Simulation summary

r2SCAN gives F on O's site next to a vacancy of N in Si2N2O in Cmc21 (in its lowest form at each charge) (remark: the supercell may bias an open shell's anisotropy; not checked against measurements) a minimum eigenvalue of the elastic dipole tensor P(q = -1), electron chemical potential at the VBM (positive for a defect that expands the host) of -14.8 eV, an elastic dipole P_mid (intermediate eigenvalue, positive for outward expansion of the crystal), charge -1, E_F = VBM of -0.5 eV and a maximum eigenvalue of the elastic dipole tensor P_ij for q = -1 and E_F = E_VBM (positive = expansive) of 5.7 eV.

RPBE//r²SCAN+rVV10 predicts that the etch step (*Si)2(*SiH)SiF + HF(g) + H2O(g) → (*Si)(*SiH)SiF2 + *SiH + H2O(g) (HF breaking the Si-Si back bond, with H2O as the proton's relay; biaxially strained by -2%) on (2×1)-reconstructed Si(100) surface with each dimer atom capped by a single H (cell area 1.14 nm²) (remark: not checked against measurements) has a coadsorption energy E_coads of both reactant molecules (negative = bound) of -0.23 eV, an E(separated products) − E(separated reactants) of -0.28 eV, a reaction energy from separated reactants to adsorbed products of -0.10 eV and an E_des of the gaseous product of -0.18 eV.

non-spin-polarized r²SCAN+rVV10//rev-vdW-DF2 predicts that the surface reaction SiHCH3(ads) → CH3(ads) + SiH(ads) on NiSi(111) (remark: the same calculation in rev-vdW-DF2 missed its lab check; these minima needn't be the lowest) has an E_a,fwd (from the adjacent pre-TS minimum) of 0.696 eV and an E_a,rev from the local minimum directly following the TS of 0.734 eV.

PBE0-D3(BJ) predicts that the gas-phase reaction HfCl3(NHEt) → HfCl3(NH2) + C2H4 (remark: not checked against measurements) has a heat of reaction at 298 K (ΔH, negative if exothermic) of 87.2 kJ mol⁻¹ and an entropy of reaction, ΔS_rxn (T = 298 K, P = 1 bar) of 165 J/(mol K).

ωB97M(2)//PBE0-D3(BJ) predicts that the gas-phase reaction MnCp(CO)2(NH3) → MnCp(CO)2 + NH3 (remark: this method missed its lab check; far from the other functionals; a ground state's spin is unsure) has a BDE_298 of 189.5 kJ mol⁻¹.

PBE0-D3(BJ)/SMD//B3LYP-D4 with no outer waters predicts that the aqueous equilibrium [Cu(H2O)4]⁺ + H2NSO3⁻ ⇌ [Cu(H2NSO3)(H2O)3] + H2O (ligand, in any protonation state: sulfamate) (remark: the same calculation in ωB97M-V/SMD missed its lab check; the method's mean absolute error on like measurements is 8.8 log units) has a log10 of the association constant at 25 °C of 4.2.

r²SCAN with semicore states predicts that an O atom (bonded to 2 Ga and 1 Zn at 1.84 to 2.02 Å) in amorphous Ga-Zn oxide (Ga:Zn = 2:1) (defect-free, quenched sample 1) (remark: such values missed their lab check; a learned potential made the glass) has an oxygen-17 quadrupolar coupling C_Q of 5.06 MHz.

r2SCAN gives an O atom (bonded to 2 In, 1 Ga and 1 Zn; to 1 In, 1 Ga and 1 Zn without the defect; 3.83 Å from the defect) at interstitial H (charge +1; as a hydroxyl; nearest metals Ga at 2.5 Å, Ga at 2.7 Å, In at 2.8 Å, Ga at 3.3 Å and Ga at 3.9 Å) in low-density non-crystalline InGaZnO4 (mass density 4.75 g/cm³) (remark: such values missed their lab check; a learned potential made the glass; includes a lasting rearrangement of the glass) an oxygen-17 quadrupolar coupling C_Q of -2.91 MHz and an EFG asymmetry parameter η of 0.47.

harmonic transition-state theory on optB88-vdW//rev-vdW-DF2 predicts that the reaction AlH(CH3)2I* + TiI3* → Ti(CH3)I3* + AlH(CH3)I* on Al-terminated γ-TiAl(110) (remark: the same calculation in rev-vdW-DF2 missed its lab check on barriers; only an estimate, as no saddle converged) has a base-10 logarithm of the per-site reverse rate constant in s⁻¹ at 300 °C and unit coverages of 9.4.

r²SCAN+rVV10 predicts that a surface Ta atom (bonded to 10 Ta, and to S of the adsorbate; level with the adsorbate-free surface's top heavy atom; one of 3 alike) beside reacted EtSH (split into C2H5S (on Ta) and H (on Ta)) on adsorbate-free Ta(110) (at a coverage of 0.81/nm²) (remark: other products may be lower) has a smallest bond length d(Ta–Ta) of 2.74 Å, a largest bond length d(Ta–Ta) of 3.72 Å and a tantalum–sulfur bond distance to the adsorbate of 2.42 Å.

rev-vdW-DF2 predicts that the band of the Ge-H stretch of GeH bonded to three Ge (2 modes per cell) at the reacting site after the step PH3(g) → PH2* + H* (at two bonded surface atoms (bare Ge and bare Ge)) on otherwise H-covered Ge(110) (1.4 nm² cell) (remark: the product may have lower forms) has an intensity-weighted centroid of the harmonic frequencies of 1955 cm-1.

transition-state theory on ωB97M-V//r²SCAN+rVV10 gives the reaction Mo(CO)6 → Mo(CO)5* + CO at a full inhibitor layer of trichloro(propyl)silane (bound by Si(nPr)Cl3 + H* → SiC3H7Cl2* + HCl; 2.7 per nm²), less one molecule per cell, on a-Al2O3 with an OH site density of 7.2 sites/nm² (cell footprint 1.11 nm², gas pressure set to 10 Pa) (remark: not checked against measurements; an unconfirmed saddle; one patch of a glass that a learned potential made; the separated products may be too high; the slab has a lower form; with estimated vibrations) a base-10 logarithm of the per-site net rate in s⁻¹ at 150 °C, assuming no competing reactions of -8.6, a base-10 logarithm of the per-site net rate in s⁻¹ at 250 °C, assuming no competing reactions of -7.1 and a base-10 logarithm of the per-site net rate in s⁻¹ at 350 °C, assuming no competing reactions of -6.1.